The band of the Si-O stretch of OH bonded to Hf and Si (2 modes per cell) at the reacting site after the step O-H* + HfCl4 → O-HfCl3* + HCl on α-quartz SiO2(10-10) with 7.6 vicinal silanols per nm² (1.3 nm² cell) was studied in r2SCAN+rVV10 (remark: not checked against measurements; the product may have lower forms), where its IR intensity per cell with the field normal to the surface equals 46 km/mol.